First-principles data

Q: What does r2SCAN meta-GGA give for NbRhIrPt (space group Pmmm, #47)?
A: The mean Bader charge on niobium atoms is 1.64 e, the mean Bader charge on rhodium atoms is -0.29 e, the mean Bader charge on iridium atoms is -0.63 e and the mean Bader charge on platinum atoms is -0.72 e.

Q: What does r2SCAN meta-GGA give for Y$_{8}$SiSe$_{4}$S$_{3}$ (space group R-3m, #166)?
A: The mean Bader charge on yttrium atoms is 1.72 e, the mean Bader charge on silicon atoms is -2.30 e, the mean Bader charge on selenium atoms is -1.55 e and the mean Bader charge on sulfur atoms is -1.75 e.

Task: estimate the r2SCAN meta-GGA result for Ca$_{4}$Rh$_{7}$Bi$_{6}$ (space group Im-3m, #229).
Answer: mean Bader charge on calcium atoms 1.38 e, mean Bader charge on rhodium atoms -0.68 e and mean Bader charge on bismuth atoms -0.13 e

Task: estimate the r2SCAN meta-GGA result for Pa$_{2}$N$_{2}$Po (space group I4/mmm, #139).
Answer: mean Bader charge on protactinium atoms 2.16 e, mean Bader charge on nitrogen atoms -1.63 e and mean Bader charge on polonium atoms -1.07 e

Q: What does r2SCAN meta-GGA give for SrPt$_{5}$As$_{2}$ (space group Immm, #71)?
A: The mean Bader charge on strontium atoms is 1.46 e, the mean Bader charge on platinum atoms is -0.38 e and the mean Bader charge on arsenic atoms is 0.23 e.

Task: estimate the r2SCAN meta-GGA result for Sr(AsF$_{6}$)(BF$_{4}$) (space group Pnma, #62).
Answer: mean Bader charge on strontium atoms 1.81 e, mean Bader charge on boron atoms 2.53 e, mean Bader charge on arsenic atoms 3.29 e and mean Bader charge on fluorine atoms -0.76 e

Q: What does r2SCAN meta-GGA give for Ru2HfGe (space group Fm-3m)?
A: The mean Bader charge on ruthenium atoms is -0.83 e, the mean Bader charge on hafnium atoms is 1.62 e and the mean Bader charge on germanium atoms is 0.04 e.

Task: estimate the r2SCAN+rVV10 result for Rb$_{3}$TlBi$_{2}$Se$_{6}$ (space group C2/m, #12).
Answer: mean Bader charge on rubidium atoms 0.78 e, mean Bader charge on thallium atoms 0.88 e, mean Bader charge on bismuth atoms 1.19 e and mean Bader charge on selenium atoms -0.93 e

Q: What does r2SCAN meta-GGA give for HfZrMoNi (space group F-43m)?
A: The mean Bader charge on hafnium atoms is 1.19 e, the mean Bader charge on zirconium atoms is 1.27 e, the mean Bader charge on molybdenum atoms is -1.29 e and the mean Bader charge on nickel atoms is -1.16 e.

Q: What does r2SCAN meta-GGA give for La$_{4}$Cu$_{3}$Au (space group Pmm2, #25)?
A: The mean Bader charge on lanthanum atoms is 1.24 e, the mean Bader charge on copper atoms is -1.12 e and the mean Bader charge on gold atoms is -1.59 e.

Task: estimate the r2SCAN+rVV10 result for Y$_{4}$SbSe$_{3}$ (space group Cmmm, #65).
Answer: mean Bader charge on yttrium atoms 1.70 e, mean Bader charge on antimony atoms -1.84 e and mean Bader charge on selenium atoms -1.65 e

Task: estimate the r2SCAN meta-GGA result for TaVW (space group Imma).
Answer: mean Bader charge on tantalum atoms 0.78 e, mean Bader charge on vanadium atoms 0.47 e and mean Bader charge on tungsten atoms -1.25 e

Q: What does r2SCAN meta-GGA give for La$_{2}$Pd$_{6}$P$_{3}$ (space group P-62m, #189)?
A: The mean Bader charge on lanthanum atoms is 1.65 e, the mean Bader charge on palladium atoms is -0.30 e and the mean Bader charge on phosphorus atoms is -0.50 e.

Task: estimate the r2SCAN meta-GGA result for Sr$_{2}$PdCu$_{3}$Ge$_{4}$ (space group P-4m2, #115).
Answer: mean Bader charge on strontium atoms 1.38 e, mean Bader charge on palladium atoms -0.65 e, mean Bader charge on copper atoms -0.24 e and mean Bader charge on germanium atoms -0.35 e

Task: estimate the r2SCAN+U result for Ba$_{4}$Bi$_{3}$NiO$_{12}$ (space group Im-3m, #229).
Answer: mean Bader charge on barium atoms 1.60 e, mean Bader charge on bismuth atoms 2.46 e, mean Bader charge on nickel atoms 1.38 e and mean Bader charge on oxygen atoms -1.27 e

Task: estimate the r2SCAN+rVV10 result for C$_{6}$H$_{5}$F (space group P4$_{3}$2$_{1}$2, #96).
Answer: mean Bader charge on carbon atoms 0.05 e, mean Bader charge on hydrogen atoms 0.08 e and mean Bader charge on fluorine atoms -0.70 e